formula; symmetry; system; method; remark; result
vacuum-separated HfO2 (111) slab containing 5 cation planes and constructed from the non-centrosymmetric orthorhombic structure (space group Pca2_1); -; polar axis c, with 1 × (OH⁻ added on the positive face and H⁺ added on the negative face) per 45 Å² cell; one-shot HSE06 on r2SCAN+rVV10 orbitals and geometries; "not checked against measurements; sensitive to the arrangement of H; the k-mesh can miss a band edge"; "bulk-based EA of the positively polarized surface 1.53 eV; E_vac − E_CBM(bulk) at the negative polar face 1.04 eV"
diffusion of the Si vacancy along the coincidence interface of C54 TiSi2(001) with Ti-terminated TiN(111); -; matched at 7:19 surface cells, rotated by 4.2°, TiN strained by -3.1% and -3.6%, with a the shortest axis and c the longest; r²SCAN; "this method missed its lab check; an idealized interface; the host has moments that may be an artifact; not relaxed in its magnetic state; the interface was relaxed in a higher electronic state"; "migration energy along [110] 1.20 eV; activation energy for in-plane migration normal to [110] 1.20 eV; lowest-direction migration energy relative to bulk 0.81 eV; migration barrier in the easiest direction minus the bulk's, plus the segregation energy -1.04 eV"
α-quartz SiO2(0001) with 9.7 geminal silanols per nm², after adsorbing 1.4 HF per nm²; -; 1.44 nm² cell; r2SCAN+rVV10; from a provisional projection; "mean ICOHP per H-O bond, added H with 1 O neighbors -9.13 eV; ICOBI-derived mean bond order of H–O bonds formed by added H having 1 O in the first coordination shell 0.82"
Cl⁻ formation from gas-phase WCl5(AsH3)⁻ by neutral loss of WCl4(AsH3); -; -; ωB97M-V//ωB97X-D3(BJ); not checked against measurements; dissociation energy D_0 2.45 eV
O_i in a-In-Ga-Zn-O (In:Ga:Zn = 1:3:6); -; at a site where it rests at charge 0 as a peroxide ion, with O bonded to Ga at 2.25 Å, In at 2.27 Å, and O bonded to Ga at 1.92 Å, Zn at 2.03 Å, Zn at 2.27 Å, Fermi level at the conduction band minimum, against ½O2; HISS; "a learned potential made the glass; not checked against measurements, and a related check on crystals missed; one site in one model"; "defect formation energy E^f[X^q] for q = 0 0.80 eV; defect formation energy E^f[X^q] for q = -2 -2.03 eV"
zinc-blende AlP; F-43m; N on P's site, neutral; HSE06 (partly with r2SCAN force constants) + T-matrix and Boltzmann transport; the same calculation in r2SCAN missed its lab check; "κL at 300 K with 1 × 10¹⁷ defects/cm³ 105 W/mK; lattice thermal conductivity at 300 K for a defect concentration of 1 × 10¹⁸ cm⁻³ 105 W/mK; phononic thermal conductivity at 300 K with 1 × 10¹⁹ defects per cubic centimetre 98.7 W/mK; lattice thermal conductivity at 300 K for a defect concentration of 1 × 10²⁰ cm⁻³ 72.6 W/mK; lattice thermal conductivity at 300 K for a defect concentration of 1 × 10²¹ cm⁻³ 36.4 W/mK"
CH3C(O)CC(CH3)O* + O* → CH3C(O)CC(CH2)O* + OH* on Mo(110); -; -; r2SCAN+rVV10//rev-vdW-DF2; not checked against measurements; reaction energy with each species adsorbed separately 0.86 eV
tantalum; Im-3m; point defect Hf_{Ta}; RPBE + defect scattering theory; -; dilute-limit defect resistivity per at.% 0.860 μΩ cm per at.%
amorphous In-Ga-O with In:Ga = 1:1; -; "In atom (bonded to 6 O; 3.45 Å from the defect) at interstitial H (charge +1; as a hydroxyl; nearest metals In at 2.6 Å, Ga at 2.8 Å, In at 2.8 Å, Ga at 3.0 Å and Ga at 3.0 Å)"; HSE06 on r2SCAN geometries; "such values missed their lab check, which had only other elements; a learned potential made the glass"; ¹¹⁵In nuclear quadrupole coupling constant (C_Q) -271 MHz
NO(a) → N(a) + O(a) dissociation step on the Si-terminated (112) facet of tetragonal MoSi2; -; -; rev-vdW-DF2; "this method missed its lab check; the surface itself rearranges"; Ea from the adsorbed reactant 0.16 eV
a-InGaZnO4 (cooling rate 3 K/ps); -; "O atom (bonded to 1 In, 1 Ga and 2 Zn; 2.62 Å from the defect) at an O vacancy (charge 0; the missing O was bonded to 2 Ga and 1 Zn; nearest metals Ga at 1.4 Å, Zn at 1.4 Å, Ga at 2.1 Å, Zn at 3.5 Å and Zn at 3.6 Å)"; HSE06 on r2SCAN geometries; "such values missed their lab check; a learned potential made the glass"; NQCC C_Q for ¹⁷O -3.43 MHz
NF3 adsorbed on OH-terminated amorphous Al2O3 (7.2 OH nm⁻²); -; coverage 0.90 per nm², intact; r2SCAN+rVV10; "not checked against measurements; one small patch, and a learned potential made the glass; the surface is metastable, as it has a lower form"; adsorption energy, defined as E(adsorbate/surface) − E(surface) − E(free adsorbate) -0.40 eV
reaction Mo((CH3)3CN)2(HN(CH3)2)(NH2)* → Mo((CH3)3CN)2(NH2)* + HN(CH3)2* on Mo/N-terminated β-Mo2N(001); -; -; harmonic transition-state theory on rev-vdW-DF2; "this method missed its lab check on barriers; the program warned about an electronic state; the barrier may be too low, as DFT didn't follow the whole path"; "log10 of the forward rate constant in s⁻¹ at 200 °C 9.8; log10 of the forward rate constant in s⁻¹ at 300 °C 10.2; log10 of the forward rate constant in s⁻¹ at 400 °C 10.5; lg(k_rev/s⁻¹) at 300 °C, site-normalised, unit coverages 4.3"
non-crystalline In–Ga–Zn oxide with [In]:[Ga]:[Zn] = 1:4:1; -; "Ga atom (neighbours O at 1.81, 1.81 and 1.86 Å; nearest metal In at 2.83 Å; 3.08 Å from the defect) at an O vacancy holding one H (charge 0; as H on metal; the missing O was bonded to 3 Ga; nearest metals Ga at 1.8 Å, Ga at 2.0 Å, Ga at 2.3 Å, In at 2.9 Å and Zn at 3.1 Å)"; LAK on r2SCAN geometries; "a learned potential made the glass; the structure isn't a minimum in HSE06; this form is never the stable one in HSE06"; "l = 0 component of the spin population in the atom's PAW augmentation sphere 0.013 electrons; p component of the local spin magnetization in the PAW sphere 0.040 electrons; d spin density integrated over the atom's PAW sphere 0.016 electrons"
non-crystalline In–Ga–Zn oxide with [In]:[Ga]:[Zn] = 1:2:1; -; "O atom (bonded to 1 In, 1 Ga and 2 Zn; 3.14 Å from the defect) at interstitial H (charge -1; as a hydroxyl; nearest metals Ga at 2.5 Å, Ga at 2.6 Å, Ga at 2.6 Å, Ga at 2.6 Å and In at 2.6 Å)"; r²SCAN; "such values missed their lab check; a learned potential made the glass; metals trap two of the electrons, and in HSE06 such forms are almost never as stable as charge +1"; "NQCC C_Q for ¹⁷O -2.37 MHz; electric field gradient asymmetry parameter 0.41"
process BeCl2(g) + e⁻ → BeCl(g) + Cl⁺(g) + 2e⁻; -; -; ωB97M-V//ωB97X-D3(BJ); not checked against measurements; thermodynamic threshold energy at 0 K 18.65 eV
amorphous Si3N4 with 4.3 NH2 and 4.3 NH per nm²; -; "MoCl5 adsorbed on a full inhibitor layer of butanoic acid (bound by nPrCOOH + NH2* → C4H7O2* + NH3; 4.3 per nm²), less one molecule per cell,, 1.16 nm² cell"; HSE06-D3(BJ)//r2SCAN+rVV10; "not checked against measurements; one patch of a glass that a learned potential made; the slab has a lower form"; adsorption energy for molecular (undissociated) adsorption, negative if favorable -0.99 eV
cluster of 2 Pd atoms on a MoS2 monolayer; -; lowest flat-lying form; r2SCAN+rVV10; -; "closest Pd···Pd contact within the cluster 3.00 Å; shortest distance to a surface S atom 2.28 Å; cluster net charge from Bader analysis 0.36 e; ms of the cluster (Hirshfeld, net) 0.0 μB; E_adh, frozen free-cluster reference (positive = bound) 4.51 eV"
Cu(110) + 16.7 Cl/nm² (adsorbed on the bare surface); -; removal of one surface atom as CuCl(g), 0.72 nm² cell; RPBE//r2SCAN+rVV10; "not checked against measurements; a rebuilt layer, which a real surface needn't reach; an upper bound"; E_rem, lowest value among the sites found, any ligands sourced from the surface 1.48 eV
gallium nitride; -; point defect Na_{Ga}; r2SCAN with HSE06 band edges; a further charge may be stable; "maximum stable charge state, q_max 1 e; lower end of the stable charge-state range -2 e"
2×1-reconstructed clean Si(001); -; "reaction B2H6(g) → BH3* + BH3* (dissociative adsorption; the two halves go to opposite ends of two neighbouring dimers) at whichever two nearby dimer atoms give the lowest path (bare Si and bare Si), 2.36 nm² cell"; transition-state theory on rev-vdW-DF2//r2SCAN+rVV10; r2SCAN+rVV10 missed its lab check on barriers; "lg(r/s⁻¹) per free surface site, gas → TS, 1 Torr, 400 °C 2.9; lg(r/s⁻¹) per free surface site, gas → TS, 1 Torr, 600 °C 2.8; lg(r/s⁻¹) per free surface site, gas → TS, 1 Torr, 800 °C 2.7; lg(r/s⁻¹) per free surface site, gas → TS, 1 Torr, 1000 °C 2.8; log10 k (s⁻¹) for barrier crossing starting from an intermediate, 400 °C 8.1; log10 k (s⁻¹) for barrier crossing starting from an intermediate, 600 °C 9.4"
loss of H from the side group of cyclo[C(C(CH3)2)CHCHC(CH3)CHCH]* to the surface, giving cyclo[C(C(CH2)(CH3))CHCHC(CH3)CHCH]* + H*, on Ru(10-11); -; -; harmonic transition-state theory on rev-vdW-DF2; this method missed its lab check on barriers; "log10 of the forward rate constant in s⁻¹ at 200 °C 11.4; log10 of the forward rate constant in s⁻¹ at 300 °C 11.7; log10 of the forward rate constant in s⁻¹ at 400 °C 11.8; lg(k_rev/s⁻¹) at 300 °C, site-normalised, unit coverages 5.3"
gaseous C2F5I⁻; -; doublet, anion of: pentafluoroiodoethane; ωB97X-D3(BJ); -; "zero-point vibrational energy (ZPVE) 0.661 eV; harmonic frequency of the softest vibrational mode 56 cm⁻¹; largest harmonic wavenumber 1331 cm⁻¹"
CsCl-type NiAl(111), Al termination, smooth bare surface; -; primitive surface cell; r²SCAN; not checked against measurements; fraction of electron reflection that is interband 0.09